First-principles data

compound  symmetry  theory  average plasma frequency [eV]
η-Ta₂N₃  Pnma, orthorhombic  r²SCAN, from the Fermi surface  2.63
AgTi₃N  Pm3̄m, cubic  r²SCAN, from the Fermi surface  2.49
InAu₃Ag₃  R3, rhombohedral  r²SCAN, from the Fermi surface  7.60
In₃BrCl₃  Pm3̄m, cubic  r²SCAN+rVV10, from the Fermi surface  3.33
AgIrMg₂  Fm3̄m, cubic  r²SCAN, from the Fermi surface  6.39
AgY  Cmcm, orthorhombic  r²SCAN, from the Fermi surface  3.60
Al₃Ga₃Zn  R3, rhombohedral  r²SCAN, from the Fermi surface  10.64
Al₂SiC  R3m, rhombohedral  r²SCAN, from the Fermi surface  6.30
Pt2Au4Zn  I4/mmm  r²SCAN, from the Fermi surface  7.62
Cs2Au3  Immm  r²SCAN+rVV10, from the Fermi surface  3.72
Cu5Si3  Pbam  r²SCAN, from the Fermi surface  6.36
HfTaC2  I41/amd  r²SCAN, from the Fermi surface  6.07